r2SCAN gives the (0001) surface of hexagonal DyPtP (dysprosium platinum phosphide) [P-6m2] (terminated by half a plane of Dy over PtP) a surface energy of 1.7 J/m^2. r2SCAN gives the (21-34) surface of rhombohedral Y6WO12 (yttrium tungsten oxide) [R-3] (terminated by 2 O over Y6WO8) a surface energy of 1.3 J/m^2. r2SCAN predicts that the (010) surface of triclinic BiZn2VO6 (bismuth zinc vanadium oxide) [P-1] (terminated by O over ZnO) has a surface energy of 0.7 J/m^2. r2SCAN gives the (10-11) surface of hexagonal MnAl2Si (manganese aluminum silicide) [P6_3/mmc] (terminated by Al over AlSi) a surface energy of 1.6 J/m^2. r2SCAN gives the (010) surface of triclinic Ba3Ge2B6O16 [P-1] (terminated by Ba over O) a surface energy of 0.7 J/m^2. r2SCAN predicts that the (001) surface of tetragonal Nb-Pd-Zn compound NbPd3Zn2 [P4/mmm] (terminated by half a plane of Pd over Zn, Pd and Nb) has a surface energy of 1.7 J/m^2. r2SCAN predicts that the (001) surface of tetragonal Sc-Pt-In compound Sc4Pt5In [P4/mmm] (terminated by half a plane of In over Pt) has a surface energy of 1.1 J/m^2. r2SCAN+rVV10 predicts that the (11-20) surface of rhombohedral CdAlBiTe (cadmium aluminum bismuth telluride) [R3m] (terminated by CdAlBiTe over CdAlBiTe) has a surface energy of 0.5 J/m^2. r2SCAN gives the (10-10) surface of trigonal Ca3Al3SbSi2O14 [P321] (terminated by O over Ca) a surface energy of 1.2 J/m^2. r2SCAN predicts that the (0001) surface of rhombohedral Mg-Pd-Pt-Ag compound Mg4PdPt2Ag [R-3m] (terminated by half a plane of Ag over Mg) has a surface energy of 1.1 J/m^2. r2SCAN+rVV10 gives the (10-10) surface of hexagonal Cs3In2Br9 (cesium indium bromide) [P6_3/mmc] (terminated by half a plane of Cs over Br) a surface energy of 0.2 J/m^2. r2SCAN predicts that the (100) surface of cubic GaMo4Te4Se4 [F-43m] (terminated by Te2Se2 over 2 Mo) has a surface energy of 0.3 J/m^2.